DFT results

Within MACE-MPA-0 (machine-learned potential), PdPtGe₂ in Pmc2₁ (periodic 1/1 multilayer) is found to have a bulk modulus of 128 GPa.

Within SevenNet-l3i5 (machine-learned potential), TaWMo2As2P2 in Pmm2 (2 + 2 superlattice) is found to have a bulk modulus of 168 GPa.

Cd₂MgZnSeTe₃ in Pmm2 (periodic 2/2 multilayer) was studied in PET-OMat-S (machine-learned potential), where its bulk modulus equals 38 GPa.

Cd₂Hg₂S₃Se in Amm2 (periodic 1/1 multilayer) was studied in PET-OMat-S (machine-learned potential), where its bulk modulus equals 49 GPa.

Within MACE-MPA-0 (machine-learned potential), HfTiH₄ in P4/mmm (periodic 1/1 multilayer) (remark: doubtful: it relaxed to a cell whose proportions differ from the given one's by over 8%) is found to have a bulk modulus of 166 GPa.

Y₄AlInN₆ in Pmmm (periodic 1/1 multilayer) was studied in SevenNet-l3i5 (machine-learned potential), where its bulk modulus equals 159 GPa.

AlAs was studied in LDA, where its bulk modulus equals 74 GPa. Measurements on AlAs (F-43m) find a bulk modulus of 74 GPa (zincblende).

Cu₂OS in P4̄m2 was studied in MACE-MPA-0 (machine-learned potential), where its bulk modulus equals 97 GPa.

Within MACE-MPA-0 (machine-learned potential), Si6GeCSn4 in Pc (2 + 2 superlattice) is found to have a bulk modulus of 59 GPa.

NiPd in P4/nmm (periodic 2/2 multilayer) was studied in MEAM (force field), where its bulk modulus equals 188 GPa.

Cs2LiBi in Cmcm was studied in PET-MAD-S 1.6 (machine-learned potential), where its bulk modulus equals 10 GPa.

Within PBEsol, SrCaH₄ in P4/mmm (periodic 1/1 multilayer) is found to have a bulk modulus of 41 GPa.

Co2Sb2PS in Pm was studied in PET-OMat-S (machine-learned potential), where its bulk modulus equals 119 GPa.

Within PET-OMat-S (machine-learned potential), La2Pt2SiGe in Imm2 (1 + 1 superlattice) is found to have a bulk modulus of 99 GPa.

Ag₂Li₄BiSb in P4/mmm (periodic 1/1 multilayer) was studied in PET-MAD-S 1.6 (machine-learned potential), where its bulk modulus equals 38 GPa.

Within PET-MAD-S 1.6 (machine-learned potential), PdAuCu2Sn4 in P2/m (1 + 1 superlattice) is found to have a bulk modulus of 83 GPa.

HfCoNi in Imma (periodic 1/1 multilayer) was studied in PET-OMat-S (machine-learned potential), where its bulk modulus equals 173 GPa.

WRu₂Co in P6̄m2 was studied in MACE-MPA-0 (machine-learned potential), where its bulk modulus equals 300 GPa.

Within PBEsol, Al₂LaSbO₆ in P4/mmm (periodic 1/1 multilayer) is found to have a bulk modulus of 205 GPa.

Zr2TaNbN4 in P21/m (2 + 2 superlattice) was studied in PET-OMAD-S (machine-learned potential), where its bulk modulus equals 266 GPa.

Within PET-OMAD-S (machine-learned potential), Hf₂Zr₂CN₃ in Cm (periodic 4/4 multilayer) is found to have a bulk modulus of 242 GPa.

Within SevenNet-0 (machine-learned potential), ZrTaMo in Cmmm (periodic 1/1 multilayer) is found to have a bulk modulus of 151 GPa.

Within SevenNet-l3i5 (machine-learned potential), Cu₂ScGaO₄ in P3̄m1 (periodic 1/1 multilayer) is found to have a bulk modulus of 145 GPa.

AgCuPdSn in Pm was studied in PET-OMat-S (machine-learned potential), where its bulk modulus equals 108 GPa.

Within SevenNet-0 (machine-learned potential), Cd₂ZnS₂Te in Imm2 is found to have a bulk modulus of 47 GPa.

Within PET-OMat-S (machine-learned potential), SnGeSi₄ in Pmma (periodic 2/2 multilayer) is found to have a bulk modulus of 70 GPa.

Cd₄Zn₂Se₃S₃ in Pm (periodic 1/1 multilayer) was studied in PET-OMAD-S (machine-learned potential), where its bulk modulus equals 58 GPa.

Within PET-OMat-S (machine-learned potential), Fe2Sb2PS in Pm is found to have a bulk modulus of 108 GPa.

Sr₆SnGeO₂ in Pmma (periodic 2/2 multilayer) was studied in MACE-MPA-0+D3(BJ) (machine-learned potential), where its bulk modulus equals 51 GPa.

cubic AlP was studied in MACE-MPA-0+D3(BJ) (machine-learned potential), where its bulk modulus equals 102 GPa. Experiment gives it a bulk modulus of 95 GPa.

Within MACE-MPA-0 (machine-learned potential), Hf₂GeSiO₈ in Cmmm is found to have a bulk modulus of 212 GPa.

Within SevenNet-0 (machine-learned potential), Ta₃Nb₃As₂P₄ in Pmm2 (periodic 2/2 multilayer) is found to have a bulk modulus of 171 GPa.